Simulation summary

* Ba3 Ca3 Mo2 N8 [P2₁2₁2₁]: r2SCAN magnetic moment per atom 0.0 μB per atom